HSE06 gives O-site F adjacent to Al-site Hf in α-Al2O3 (charge -1, spin 1/2, about C1 symmetry, nucleus: Al with 1 F at 1.76 Å and 5 O at 1.93 to 2.01 Å, 3.01 Å from the atom with the most spin) a quadrupole coupling eQVzz/h of ²⁷Al of -4.79 MHz, a field-gradient asymmetry η of 0.19, a net spin on the atom (in its Voronoi cell) of 0.071 electrons, a net s spin on the atom (in its PAW sphere) of 0.007 electrons, a net p spin on the atom (in its PAW sphere) of 0.012 electrons and a net d spin on the atom (in its PAW sphere) of 0.007 electrons.
r2SCAN gives an O atom (bonded to 2 In and 2 Zn; 3.55 Å from the defect) at interstitial H (charge -1; as a hydroxyl; nearest metals Zn at 2.5 Å, In at 2.8 Å, Zn at 2.9 Å, Zn at 3.1 Å and In at 3.1 Å) in a-InZnO (In:Zn = 1:2) (remark: not checked against measurements; a learned potential made the glass; it may ionize in a larger cell; metals trap two of the electrons, and in HSE06 such forms are almost never as stable as charge +1; without the cell's charged background, about 0.2 eV higher per unit of positive charge; with the core hole its sign may differ) an initial-state O 1s binding-energy shift (relative to its element's mean in the defect-free film) of -0.09 eV and an initial-state O 1s binding-energy shift (relative to the same atom without the defect) of 0.09 eV.
rev-vdW-DF2 predicts that the band of the O-H stretch of OH bonded to Hf (the 2nd highest in wavenumber of 3 such; one mode per cell) at the reacting site after the step O-Hf(C5H5)(OH)2* + H2O → O-Hf(OH)3* + CpH (earlier: HfCp(NMe2)3 binds at O-H and loses NMe2 as HNMe2, then H2O replaces the grafted group's NMe2 with OH, releasing HNMe2 (twice)) on OH-terminated α-cristobalite SiO2(101) with 4.9 single Si-OH groups per nm² (in-plane cell area of 1.6 nm²) (remark: not checked against measurements; the product may have lower forms) has an infrared intensity (per cell, field normal to the surface) of 13 km/mol.
r2SCAN on HSE06 geometries predicts that Ga on In's site next to Mo on In's site in bixbyite In2O3 (space group Ia-3) (charge +2, spin 1/2, on the In site with 6 O at a mean 2.19 Å and the In site with 6 O at a mean 2.19 Å, about C1 symmetry, nucleus: O with 1 Mo at 1.95 Å and 3 In at 2.29 to 2.32 Å, 1.95 Å from the atom with the most spin) has a quadrupole coupling eQVzz/h of ¹⁷O of 2.37 MHz and a net spin on the atom (in its Voronoi cell) of 0.051 electrons.
ωB97M-V without VV10//ωB97X-D3(BJ) gives gaseous SbMe2Ph (name: dimethyl(phenyl)antimony) (remark: not checked against measurements) a mean static electronic polarizability of 20.9 Å³.
ωB97M-V/C-PCM//B3LYP-D4 with no outer waters and a literature proton hydration energy gives the dissociation of [In(C2H3N3)2(H2O)4]³⁺ into [In(C2H3N3)2(OH)(H2O)3]²⁺ and H⁺ in water (ligand, in any protonation state: 1,2,4-triazole) (remark: the same calculation in ωB97M-V/SMD missed its lab check) a pKa at 25 °C of -5.8.
PBEsol ΔSCF on r2SCAN+rVV10 geometries predicts that a C atom (bonded to 3 H and N; one of 8 alike) of intact adsorbed Sn(NMe2)4 on clean (100) surface of MgO (adsorbate coverage of 0.71 per nm²) (remark: its lab check passed, but had no case like this) has a core-level C 1s binding energy (from the vacuum level of the adsorbate-free surface, calibrated to one measured line) of 290.14 eV.
HSE06+D3(BJ) predicts that interstitial O near the interface of amorphous HfO2 on monolayer WS2 (0.3 Å into the monolayer WS2 from interface 1, bonded to 3 Hf at charge +1, bonded to 3 Hf at charge -2) (remark: one site in one model; includes a wider rearrangement of the stack; the defect moves or rebonds away from this site; not converged with the cell's size; its depth differs with its charge; this method missed its lab check) has an effective correlation energy U (charge 0) of 3.41 eV and an effective correlation energy U (charge -1) of -2.22 eV.
LAK on r2SCAN geometries gives an O atom (bonded to 1 In, 1 Ga and 2 Zn; 2.78 Å from the defect) at interstitial H (charge -1; as H on metal; nearest metals In at 1.8 Å, In at 2.3 Å, Ga at 2.4 Å, Ga at 2.7 Å and Ga at 3.1 Å) in amorphous 1:3:2 indium-gallium-zinc oxide (remark: such values missed their lab check; a learned potential made the glass; usually not the lowest form at this charge; includes a lasting rearrangement of the glass; the sign means little, as η is near 1) a quadrupole coupling C_Q of ¹⁷O of -3.39 MHz.
r2SCAN+rVV10//rev-vdW-DF2 gives the reaction tmm* → CH2C(CH)CH2* + H* on Al/Cu-terminated η2-CuAl(001) (axes b < c < a) (tmm: trimethylenemethane) (remark: not checked against measurements) a reaction energy (each species adsorbed separately) of 1.00 eV.
B3LYP-D4/C-PCM gives the fourth transition state for breaking the In-O bond of InF2(H2O)-OIn(OH)2(H2O) by HF2⁻ in water, with InF2(H2O)-OIn(OH)2(H2O) as a cluster model of In2O3 (3 further explicit waters, etchant at 1 mol/L, a path on which the metal first binds the new group; at this point: In-O breaks) a In-O distance (bond to the leaving group) of 2.847 Å and a magnitude of the imaginary frequency of 91 cm-1.
ωB97M-V/SMD//B3LYP-D4 gives the reaction of Si(NH2)F2-NHSiH3 (Si3N4 cluster model) with two HF in water to break the Si–N bond (1 M pre-complexed etchant, +3 explicit H2O, associative route) (remark: this method missed its lab check) a Gibbs energy of the reactant complex relative to the separated reactants (25 °C) of 31.3 kJ/mol, a Gibbs energy of the first transition state relative to the separated reactants (Si-F forms, 25 °C) of 35.6 kJ/mol, a Gibbs energy of the first intermediate relative to the separated reactants (adduct, 25 °C) of -39.7 kJ/mol, a Gibbs energy of the second transition state relative to the separated reactants (Si-F forms and H transfer, 25 °C) of -22.9 kJ/mol, a Gibbs energy of the second intermediate relative to the separated reactants (adduct, 25 °C) of -45.7 kJ/mol and a Gibbs energy of the third intermediate relative to the separated reactants (adduct, 25 °C) of -119.9 kJ/mol.
transition-state theory on r2SCAN+rVV10 gives an isolated Bi atom adsorbed at the B-type ledge of Ag(111) (triangular microfacet geometry) (remark: this method missed its lab check on barriers; only a scale, as the barrier is under 3 kT) a rate per path of hopping on the terrace (25 °C) of 3.9e+11 s⁻¹, a rate per path of hopping on the terrace (100 °C) of 4.9e+11 s⁻¹, a rate per path of hopping on the terrace (250 °C) of 6.3e+11 s⁻¹ and a rate per path of hopping on the terrace (400 °C) of 7.3e+11 s⁻¹.
r2SCAN molecular dynamics predicts that the recoil ejection of HfCl from the surface of Cl-covered monoclinic HfO2(-111) with 2.3 terminal (on-top) and 6.9 bridging Cl per nm² (centre-of-mass kick of 22.82 eV on HfCl along the outward normal, anchored by 5 Hf-O and 1 Hf-Cl bonds, Hf 2.30 Å under the highest atom, 1.31 nm² cell, 0 K, one trajectory, fragment defined as the kicked atoms plus attached ligands, excluding any that came off) has a force pulling the departing fragment back (at 109.73 fs) of 3.37 eV/Å, a force pulling the departing fragment back (at 139.9 fs) of 0.43 eV/Å, a force pulling the departing fragment back (at 172.9 fs) of 1.80 eV/Å, a force pulling the departing fragment back (at 211.9 fs) of 2.02 eV/Å, a force pulling the departing fragment back (at 259.9 fs) of 0.77 eV/Å and a force pulling the departing fragment back (at 307.9 fs) of 0.59 eV/Å.
PBEsol on HSE06 geometries gives Mg on B's site next to Mg on B's site in h-BN (space group P63/mmc) (at the measured lattice, charge -1, spin 1/2, about C1 symmetry, nucleus: B with 3 N at 1.38 to 1.46 Å, 1.38 Å from the atom with the most spin) (remark: this charge is never the stable one) an isotropic ¹¹B hyperfine coupling a of -20.0 MHz, an axial ¹¹B hyperfine coupling b (A∥ = a + 2b) of 4.34 MHz, a quadrupole coupling eQVzz/h of ¹¹B of 3.32 MHz and a net spin on the atom (in its Voronoi cell) of -0.001 electrons.
HSE06 predicts that an As vacancy with added N near the interface of Al2O3 on As-terminated In0.5Ga0.5As(001) (1.1 Å into the In0.5Ga0.5As from interface 1, the upper As-terminated (001) face of In0.5Ga0.5As against Al2O3) (remark: one site in one model; not checked against measurements) has a passivation reaction energy (negative if exothermic) exchanging atoms with N2 molecules (Fermi level at mid-gap of In0.5Ga0.5As) of -0.09 eV and a passivation reaction energy (negative if exothermic) from NH3, releasing 3/2 H2 (Fermi level at mid-gap of In0.5Ga0.5As) of 1.03 eV.
rev-vdW-DF2//r2SCAN+rVV10 predicts that the ligand transfer F* + Sn(acac)2 → acac* + SnF(acac), which hands acac to a top Hf atom (originally bonded to 6 F) on glassy HfOF2 (surface area of 1.39 nm² per cell) (remark: r2SCAN+rVV10 missed its lab check on barriers; a lower path may exist; a more strongly bound state lies off this path; one site of one small amorphous model) has an overall barrier (largest rise from any state to a later one, desorption included) of 0.74 eV.
PBEsol ΔSCF on HSE06 geometries gives an added F atom (bonded to 2 Hf at 2.14 to 2.16 Å with an angle of 100°; 0.5 Å into the amorphous HfO2 from the interface) at an O vacancy with added 2 F (charge 0; 0.2 Å into the amorphous HfO2 from the interface) in a stack of amorphous InGa3Zn2O8 with an amorphous HfO2 overlayer (remark: atoms' shifts narrowly missed their lab check; one small model of the interface; includes a wider rearrangement of the stack; a lower structure may be missing) a core-level F 1s binding energy (on a scale that puts the mean O 1s line of the amorphous HfO2 at 531 eV, calibrated to one measured line of each element) of 686.10 eV.
ωB97M-V/C-PCM//B3LYP-D4 predicts that the aqueous oxidation of the Si-Si bond of SiH-Si at a corner of a ten-atom cage cut from silicon and capped with H, as on a (111) face (a cluster model of silicon) by peracetic acid with HF (1 mol dm⁻³ preassociated etchant, 3 further water molecules treated explicitly, oxidation in more than one elementary step) (remark: this method missed its lab check; the change with temperature is unreliable) has a log10 of the Eyring rate per bond in s⁻¹ (80 °C, 1 mol/L of preassociated etchant) of -8.7.
optB88-vdW//rev-vdW-DF2 predicts that the SiH2I2* → SiH2I* + I* step on Si-terminated NbSi2(10-12) at a CH3O precoverage of 7.8 nm⁻² (in-plane cell area 1.53 nm²) (remark: not checked against measurements; the surface itself rearranges; it may split as it lands; the layer rearranges into a higher form than its reference, and a lower one may exist; an adsorbed state may be short-lived) has a reaction energy (each species adsorbed separately) of 1.00 eV.
PBE0-D3(BJ)/SMD//B3LYP-D4 with no outer waters predicts that the reaction of [TaO(OH)4(H2O)]⁻ with C6H6O in water to give [Ta(C6H5O)(OH)5]⁻ and H2O (ligand, in any protonation state: phenolate) (remark: not checked against measurements, and ωB97M-V/SMD's mean absolute error on binding constants is 9.3 log units) has a log10 of the equilibrium constant at 25 °C of 1.6.
PBE0-D3(BJ)//ωB97X-D3(BJ) gives the gas-phase protolysis W((CH3)3CN)2(N(CH3)2)2 + CH3OH → W((CH3)3CN)2(N(CH3)2)(CH3O) + HN(CH3)2 (remark: the same calculation in ωB97M-V missed its lab check on transition metals' reaction enthalpies) a reaction enthalpy at 298 K of -22.9 kJ/mol.
PBEsol predicts that migration of the Ga interstitial in cubic Sc2O3 (space group Ia-3, cubic) (path: the lowest for long-range travel, charge +3) (remark: not checked against measurements) has a lowest principal value of the saddle's elastic dipole less the ground state's orientation average (positive if it expands the crystal) of -1.5 eV, a middle principal value of the saddle's elastic dipole less the ground state's orientation average (positive if it expands the crystal) of 9.1 eV and a highest principal value of the saddle's elastic dipole less the ground state's orientation average (positive if it expands the crystal) of 12.7 eV.
r2SCAN predicts that ZrN (space group Fm-3m) (in biaxial tension in (111), equal strains in the plane, free along its normal) has a distance between the Zr-N neighbours that the load stretches most (at 0% biaxial strain) of 2.293 Å, a distance between the Zr-N neighbours that the load stretches most (at 0.8% biaxial strain) of 2.300 Å, a distance between the Zr-N neighbours that the load stretches most (at 2% biaxial strain) of 2.312 Å, a distance between the Zr-N neighbours that the load stretches most (at 4% biaxial strain) of 2.332 Å, a distance between the Zr-N neighbours that the load stretches most (at 6% biaxial strain) of 2.354 Å and a distance between the Zr-N neighbours that the load stretches most (at 8% biaxial strain) of 2.377 Å.
scalar-relativistic LDA gives a pair of neutral La and Pb atoms in vacuum (unrestricted formalism, lowest electronic state obtained) (remark: unlike r2SCAN's) a net number of unpaired spins (0.7 Å apart) of 3.
optB86b-vdW on r2SCAN geometries predicts that Si-site Sb in Co1 Si2 (space group Fm-3m, cubic) (remark: not checked against measurements) has a solution energy (against bulk Sb and bulk Si) of 1.68 eV.
ωB97M-V/SMD//B3LYP-D4 predicts that the second transition state in the aqueous cleavage of the Si-C bond of SiF3-CF3 (a cluster model of a low-k film, as made or after a plasma) by F⁻ (3 further explicit waters, etchant at 1 mol/L, associative path; at this point: Si-O forms) has a Si-C Wiberg bond order (bond to the leaving group) of 0.63, an intrinsic atomic orbital charge on the central Si of 1.93 e, an intrinsic atomic orbital charge on the leaving C of 0.54 e and a Si-O Wiberg bond order (forming bond) of 0.05.
r2SCAN+rVV10//rev-vdW-DF2 predicts that the reaction Ru(C2H5)Cp(CO)2* → Ru(CH3CH)Cp(CO)2* + H* on Ru(10-15) precovered with 1.8 (Cp) per nm² (in-plane cell area 1.69 nm²) (remark: the same calculation in rev-vdW-DF2 missed its lab check on clean surfaces' barriers; the barrier may be far too high, as the path may not begin at the reactant's lowest pose; it binds differently on the clean surface) has an energy of the transition state less that on the clean surface, both relative to the gas of 0.06 eV.
r2SCAN gives an In atom (bonded to 5 O; 3.20 Å from the defect) at interstitial H (charge -1; as a hydroxyl; nearest metals Ga at 2.5 Å, In at 2.6 Å, In at 2.7 Å, In at 3.0 Å and In at 3.2 Å) in amorphous 2:3:1 indium-gallium-zinc oxide (remark: not checked against measurements; a learned potential made the glass; it may ionize in a larger cell; metals trap two of the electrons, and in HSE06 such forms are almost never as stable as charge +1; without the cell's charged background, about 0.2 eV higher per unit of positive charge; with the core hole its sign may differ) an initial-state In 1s binding-energy shift (relative to its element's mean in the defect-free film) of -0.26 eV and an initial-state In 1s binding-energy shift (relative to the same atom without the defect) of -0.04 eV.
r2SCAN gives P on N's site in wurtzite AlN (space group P63mc) (charge +4, atom: P with 2 N at 1.76 to 1.88 Å and 4 Al at 2.16 to 2.57 Å, part of the defect) (remark: metastable, as the same atoms form a lower defect) a Bader charge of P (ground state) of 0.25 e.
r2SCAN predicts that C1 Si1 (space group F-43m, cubic) (uniaxial strain εzz, z ⊥ (110), εxx = εyy = εxy = 0) has a stiffness of the softest long-wavelength acoustic wave (at 21% tensile strain) of 28.7 GPa.
LAK on r2SCAN geometries gives an In atom (neighbours O at 2.10, 2.11, 2.12, 2.13, 2.21 and 2.40 Å; nearest metal Ga at 3.13 Å; 4.81 Å from the defect) at an O vacancy (charge +1; the missing O was bonded to 1 In and 2 Ga; nearest metals Ga at 1.6 Å, In at 1.8 Å, Ga at 2.6 Å, Ga at 3.3 Å and In at 3.4 Å) in a-InGaO (In:Ga = 1:2) (remark: a learned potential made the glass; this form is never the stable one in HSE06) a net s spin on the atom (in its PAW sphere) of 0.002 electrons, a net p spin on the atom (in its PAW sphere) of 0.002 electrons and a net d spin on the atom (in its PAW sphere) of 0.001 electrons.